At the rev-vdW-DF2 level, the band of the antisymmetric Si-O stretch of O bonded to two Si (the higher in wavenumber of 2 such; one mode per cell) at the reacting site after the step O-H* + O-Si(nPr)Cl2* → (O)2Si(nPr)Cl* + HCl (earlier: Si(nPr)Cl3 binds at O-H and loses Cl as HCl) on OH-terminated amorphous SiO<sub>2</sub> (4.1 OH nm⁻²) (cell covering 1.5 square nanometres) (remark: such values missed their lab check in r2SCAN+rVV10; one small patch, and a learned potential made the glass; the product may have lower forms) shows a harmonic frequency of 1013 cm⁻¹.
According to PBEsol on r2SCAN+rVV10 geometries, a shorted capacitor of tetragonal (P4mm) BaTiO3 (001) between Pt(001) electrodes (17 cation planes thick, ending in TiO2, fcc Pt strained to fit the film, abrupt single-domain model, with Nb in place of all the outermost cations at its top interface, polarized toward the top interface, reached by spontaneous reversal from the opposite polarity) (remark: not checked against measurements) has an electric field in the film perpendicular to the interfaces (positive in the polarisation direction) of 0.6 MV/cm.
At the r2SCAN level, vanadium disilicide(0001) surface in P6<sub>2</sub>22 (C40, 19.0 Å slab model, (1×1) relaxed, interlayer d = 2.11 Å at the cleavage plane, V and Si in both terminating layers, V at 2.16 Å under the highest surface atom) (remark: r2SCAN probably overstates the clean faces' magnetism) shows an outward displacement from the ideal bulk position of 0.00 angstrom, a lateral displacement relative to the bulk-terminated position of 0.00 angstrom, a Bader charge of 0.85 e, a nearest V–Si separation of 2.487 angstrom and a magnetic moment on the atom of 0.15 Bohr magnetons.
At the HSE06 level, the carbon-cobalt pair (C<sub>Si</sub>–Co<sub>i</sub>) in diamond cubic silicon (minimum-energy configuration at every charge state) shows a ΔE<sub>f</sub> (q = 0) at a hydrostatic volume change ΔV/V<sub>0</sub> = -1.5% of -223 meV, a ΔE<sub>f</sub> (q = 0) at a hydrostatic volume change ΔV/V<sub>0</sub> = +1.5% of 216 meV, a change in defect formation energy at -2% biaxial strain in the (001) plane, most favorable orientation, charge state 0 of -519 meV, a change in defect formation energy at +2% biaxial strain in the (001) plane, most favorable orientation, charge state 0 of 291 meV, an E<sub>form</sub>(ε = -1%) − E<sub>form</sub>(ε = 0), uniaxial σ ∥ [110], q = 0, lowest-energy orientation of -138 meV and an E<sub>form</sub>(ε = +1%) − E<sub>form</sub>(ε = 0), uniaxial σ ∥ [110], q = 0, lowest-energy orientation of 68 meV.
According to HISS, tin-site vanadium in tetragonal rutile tin dioxide (net magnetization 0 μB (q = +1), 1 μB (q = 0)) (remark: this method missed its lab check) has a charge-state transition level (0/1+) referenced to the VBM of 1.18 eV and a donor ionization energy (0/1+) of 2.87 eV.
At the ωB97M-V/C-PCM//B3LYP-D4 level, the aqueous oxidation of the Si-H bond of Si(SiH3)F2-H (a cluster model of silicon) by H2O2 with HF (3 further explicit waters, etchant at 1 mol/L, its parts already together, multistep oxidation) (remark: this method missed its lab check; in ωB97M-V/SMD it lies below a neighboring minimum, so is no barrier from that side) shows a ΔG‡(TS1) vs. separated reactants (Si–O formation + H transfer, 25 °C) of 42.5 kJ mol⁻¹.
According to r2SCAN+rVV10//rev-vdW-DF2, the reaction HCHO* → HCO* + H* on Ir(111) precovered with 7.8 Cl per nm² (1.03 nm² cell) (remark: the same calculation in rev-vdW-DF2 missed its lab check on clean surfaces' barriers; the layer rearranges into a higher form than its reference, and a lower one may exist; the search may have missed a lower arrangement of the layer; the clean surface's value is doubtful) has a ΔΔE_TS (covered − clean, each vs. gas phase) of 0.95 eV.
At the rev-vdW-DF2 level, the reaction Ru(Me-amd)2(CO)2* → Ru(CH3NC(CH3)NCH2)(Me-amd)(CO)2* + H* on Al-terminated RuAl(100) precovered with 22.3 Ru per nm² (1.61 nm² cell, Me-amd: N,N'-dimethylacetamidinate) (remark: the search may have missed a lower arrangement of the layer) shows a stretched C-H bond length in the TS geometry (bond breaking) of 1.43 angstrom, a magnitude of the TS imaginary frequency with the slab atoms held fixed of 857 cm⁻¹, a net Bader charge on the adsorbate in the activated complex of -1.08 e and a zero-point energy contribution to the forward activation barrier of -0.15 eV.
According to RPBE//r2SCAN+rVV10, the removal of one surface atom as NH3(g) on β-Si<sub>3</sub>N<sub>4</sub>(0001) with 6.0 OH and 6.0 NH per nm², after adsorbing 1.3 HF per nm² (simulation cell with a 1.50 nm² cross-section parallel to the surface) (remark: not checked against measurements; a rebuilt layer, which a real surface needn't reach; an upper bound; the starting surface has a lower form) has a ΔE<sub>removal</sub> at the most favorable site found, with any ligands drawn from the surface of 0.41 eV.
According to PBEsol, an iron adatom on ruthenium (10-10) has a d<sub>min</sub>(adatom–Ru) at the lowest-energy adsorption site of 2.43 angstrom, a height above the topmost atom of the clean surface at the most stable adsorption site of 1.35 angstrom, an atoms-in-molecules (AIM) charge at the lowest-energy site of 0.33 e and an absolute Hirshfeld spin moment of the adatom at its most stable site of 2.97 Bohr magnetons.
According to r2SCAN+rVV10, polar orthorhombic (Pca21) HfO2 with Gd on 12.5% of the cation sites and compensating vacancies on 3.12% of the O sites ((001) film at +2% biaxial strain, one quasi-random Hf28Gd4O62 cell, uniform polarization reversal with oxygen crossing the cation planes, through Pbcm) has a mean anion–cation relative displacement of 0.763 angstrom and an average effective charge carried by an anion during switching of -2.07 e.
According to harmonic transition-state theory on rev-vdW-DF2, the reaction SiHCl3* → SiCl3* + H* on Sc/Si-terminated ScSi(010) (axes c < a < b) (remark: this method missed its lab check on barriers; the path may rise further; it probably has a faster way to split; only an estimate, as no saddle converged; a reactant or product has no intact minimum; further bonds break past the saddle) has a log10 of the reverse rate coefficient in s⁻¹ per surface site at 300 °C, for unit coverages of the reacting species of 13.1.
At the r2SCAN ΔSCF on r2SCAN+rVV10 geometries level, a C atom (in C5H7O2, which has no bond to the surface; bonded to 3 H and C; one of 2 alike) of reacted acetylacetone (enol) (split into C5H7O2 (with no bond to the surface) and H (on N)) on GaN(10-10), with one NH2 on each top Ga and one H on each top N (coverage 1.01 per nm²) (remark: not checked against measurements; other products may be lower) shows a ΔBE(C 1s) relative to the C bonded to 3 H and C in gaseous acacH, average of 2 such atoms of -1.72 eV, an initial-state part of the C 1s shift (relative to C bonded to 3 H and C in gaseous Hacac, a mean over 2 such atoms) of -0.54 eV and a final-state (screening) part of the C 1s shift (relative to C bonded to 3 H and C in gaseous Hacac, a mean over 2 such atoms) of -1.18 eV.
According to rev-vdW-DF2//r2SCAN+rVV10, the reaction O(surface) + 2 HBr(g) → 2 Br(surface) + H2O(g) on initially bare tetragonal SrTiO3(001), TiO2-ended, after replacing 2.5 O per nm² by 2 Br each (1.21 nm² cell) (remark: not checked against measurements; a rebuilt layer, which a real surface needn't reach) has a cumulative average reaction energy up to this coverage, starting from zero of -1.80 eV and a mean reaction energy between 0.8 nm⁻² and this coverage of -1.71 eV.
According to transition-state theory with Eckart tunneling on ωB97M-V//ωB97X-D3(BJ), the gas-phase protolysis Ir(acac)(CO)2 + HBr → IrBr(CO)2 + Hacac (Hacac: acetylacetone (enol), acac: acetylacetonate) (remark: this method missed its lab check on rates) has a high-pressure-limit log₁₀(reaction efficiency per collision) at 100 °C of -12.3, a high-pressure-limit log₁₀(reaction efficiency per collision) at 200 °C of -10.6, a high-pressure-limit log₁₀(reaction efficiency per collision) at 300 °C of -9.5 and a high-pressure-limit log₁₀(reaction efficiency per collision) at 400 °C of -8.7.
At the DD-PBE0 level, self-trapped holes (a peroxide at charge +2) in amorphous In-Ga-Zn oxide (In:Ga:Zn = 5:1:3) (within a few Å of an O site at E<sub>V</sub>, original bond distances 1.89 Å (Zn–O) and 2.07/2.24/2.24 Å (In–O)) (remark: a learned potential made the glass; not checked against measurements, and a related check on crystals missed; a single hole may be bound too weakly; one site in one model) shows an effective U parameter (correlation energy) of -0.74 eV.
At the PBEsol on HSE06 geometries level, the magnesium-nitrogen pair (Mg<sub>Al</sub>–N<sub>O</sub>) in sapphire (aluminum oxide) (charge 0, spin 1, about C1 symmetry, nucleus: N with 3 Al at 1.91 to 2.25 Å and 1 Mg at 2.30 Å, part of the defect and with the most spin) shows an isotropic hyperfine parameter A<sub>iso</sub> of ¹⁴N of 13.0 MHz, a nitrogen-14 anisotropic hyperfine parameter (A∥ − a)/2 of -17.6 MHz, a ¹⁴N nuclear quadrupole coupling constant of -5.44 MHz and a Voronoi spin population of the atom of 1.418 electrons.
According to ωB97X-D3(BJ), gas-phase ligand exchange between W(CH<sub>3</sub>)<sub>3</sub>F<sub>3</sub> and Al(CH<sub>3</sub>)<sub>3</sub> to form W(CH<sub>3</sub>)<sub>4</sub>F<sub>2</sub> and Al(CH<sub>3</sub>)<sub>2</sub>F has a R_W–F (reacting bond in reactant 1) of 1.86 angstrom, a Mayer bond order (MBO) of the reactive W–F bond in the first reactant of 1.04, a W partial charge in the first reactant (Hirshfeld scheme) of 0.80 e, a reacting Al-C bond distance in reactant 2 of 1.96 angstrom, a Mayer bond order of the reacting Al-C bond in the second reactant of 1.05 and a Hirshfeld (stockholder) charge of aluminum in the second reactant of 0.59 e.
According to HSE06, a vacancy of Zr in ZrSiO4 in I41/amd (charge -1, spin 1/2, about C1 symmetry, nucleus: O with 1 Si at 1.61 Å and 2 Zr at 2.14 to 2.29 Å, 2.75 Å from the atom with the most spin) (remark: this charge is never the stable one; the state is in doubt) has an a<sub>iso</sub>(¹⁷O) of -1.17 MHz, an electron–nuclear dipolar coupling constant T for ¹⁷O (A∥ = A<sub>iso</sub> + 2T) of -4.12 MHz, a ¹⁷O quadrupole coupling constant of -2.82 MHz, an asymmetry of the EFG tensor of 0.82, a Voronoi spin population of the atom of 0.021 electrons and a p-orbital spin population in the atom's PAW sphere of 0.019 electrons.
According to RPBE, one Ru atom adsorbed on Cu(111) containing 25 at.% Ru in the topmost layer (remark: not checked against measurements; the adatom is metastable, as it's lower once it enters or rearranges the surface; it may sink or react before it hops; functionals disagree on its spin; the slab's magnetism may be an artefact; the added element's arrangement is assumed) has a lowest hopping diffusion barrier of 0.597 eV and an exchange diffusion barrier with a surface atom of 0.895 eV.
At the HISS level, a Ga dangling bond with three N back-bonds plus an added H atom near the interface between SiO<sub>2</sub> and GaN(1-100) (at a depth of 0.7 Å in the GaN from interface 2) (remark: one site in one model; a lower structure may be missing; not checked against measurements) shows an energy released on binding a free H atom with the Fermi level in the middle of the GaN band gap of 2.10 eV and a binding energy with respect to free atomic hydrogen for a Fermi level at the GaN conduction-band edge (positive means favourable) of 3.41 eV.
At the r2SCAN level, cubic BN (F-43m) with Si/(Si+N) = 3.12% (2.7×10²¹ cm⁻³) (neutral dopants in a periodic supercell, lattice constants fixed at the undoped r2SCAN values, 3m site symmetry, without SOC) (remark: not checked against measurements; another form is close in energy, and other methods may prefer it) shows a calculated mean energy of the lowest minority-spin Si p level in the gap (above the valence band edge) of 1.88 eV, a calculated bottom of the lowest minority-spin Si p level in the gap (above the valence band edge) of 1.65 eV, a calculated top of the lowest minority-spin Si p level in the gap (above the valence band edge) of 2.13 eV, a filling of the lowest minority-spin Si p level in the gap of 100 % and a share on Si of the lowest minority-spin Si p level in the gap of 27 %.
According to HSE06, Cu on Ga's site in Ga3AlP4 in P-43m (an ordered alloy) has a d<sub>min</sub>(Cu–P), q = 0 of 2.28 angstrom, a Cu off-site displacement, q = 0 of 0.10 angstrom, a d<sub>min</sub>(Cu–P), q = -2 of 2.29 angstrom and a Cu off-site displacement, q = -2 of 0.00 angstrom.
According to r2SCAN ΔSCF, an O atom (neighbours Zn at 1.88 Å (which has 4 O), In at 2.10 Å (5 O), In at 2.14 Å (6 O); 2.38 Å from the defect) at an O vacancy with one H 3.4 Å away (charge -1; as H on metal; the missing O was bonded to 2 In, 1 Ga and 1 Zn; the metals nearest to the vacant site are In at 1.9 Å, In at 1.9 Å, In at 2.5 Å, Zn at 2.5 Å and Ga at 3.3 Å) in amorphous indium gallium zinc oxide with an atomic ratio of In:Ga:Zn = 3:1:1 (remark: not checked against measurements; a learned potential made the glass; metals trap two of the electrons, and in HSE06 such forms are almost never as stable as charge +1; without the cell's charged background, about 0.2 eV higher per unit of positive charge) has an O 1s XPS binding energy shift vs. the mean over O atoms in the defect-free film of -1.49 eV.